Simulation summary

PBEsol predicts that tetragonal Co₆GeZn (space group P4/mmm) (non-spin-polarized) has a DOS within ~0.2 eV of EF of 2.242 states/eV per atom and a ΔE vs. the FM-initialized calculation of 166.2 meV per Co atom.

PBEsol predicts that orthorhombic B₄Mn (space group Immm) (applied [001]–[100] shear of +3%) has a magnetic moment of 0.11 μB per atom.

HSE06 predicts that tetragonal Si₂W₃ (space group P4/mbm) has an atomic volume of 14.2 Å³ per atom.

r2SCAN+SOC gives rhombohedral C₄MoTi₃ (space group R-3m) an atomic volume of 10.2 Å³ per atom.